DFT results

Q: What does HSE06 give for Pt on C's site in C in Fd-3m (charge +2) (remark: from a small supercell, whose images affect the defect strongly)?
A: The distance from Pt to C (the 4 nearest C) is 1.84 Å and the stretching force constant between Pt and C (the 4 nearest C) is 31.0 eV/Å².

Q: What does HSE06 give for Pt<sub>Si</sub> in 3C-SiC in F-43m, cubic (q = +2) (remark: from a small supercell, whose images affect the defect strongly)?
A: The distance from Pt to C (the 4 nearest C) is 1.99 Å and the stretching force constant between Pt and C (the 4 nearest C) is 9.8 eV/Å².